Simulation summary

Within r²SCAN+rVV10, a loss peak (mostly the antisymmetric C-H stretch of CH3 bonded to Si) in the infrared difference spectrum (after less before, reacting groups only, field normal to the surface, 20 cm-1 line width) of the step O-SiMe3* + SiH(NMe2)3 → O-SiH(NMe2)2* + SiMe3(NMe2) (earlier: SiMe3(NMe2) binds at O-H and loses NMe2 as HNMe2) on low-cristobalite SiO<sub>2</sub>(101) (single-silanol coverage: 4.9 nm⁻²) (cell area 1.6 nm²) (remark: such values missed their lab check in r2SCAN+rVV10; the product may have lower forms) is found to have a harmonic frequency of 3099 1/cm.